DFT results

With HSE06 on r²SCAN geometries, we obtain for a Ga atom (bonded to 4 O; 3.43 Å from the defect) at an O vacancy holding one H (charge +1; as H on metal; the missing O was bonded to 1 In, 1 Ga and 2 Zn; nearest metals Ga at 1.7 Å, Zn at 2.1 Å, Zn at 2.3 Å, In at 2.8 Å and Ga at 3.5 Å) in a-InGaZnO (In:Ga:Zn = 1:3:2) (remark: such values missed their lab check; a learned potential made the glass) a quadrupole coupling C_Q of ⁷¹Ga of 18.7 MHz.